Computed values

PET-OMat-S (machine-learned potential) predicts that rhombohedral Ge5Si2C3 in R3m (remark: without LO-TO splitting) has an ω_max(Γ) of 728 cm-1.
PBE gives TaW in Cmmm (-1.5% uniaxial strain along [001]) a DOS near EF (about ±0.2 eV) of 0.735 states/eV per atom, a Fermi-surface average of vF of 6.454 10⁵ m/s, an E_strain of 2.620 meV/atom and a uniaxial normal stress (compression negative) of -3.290 GPa.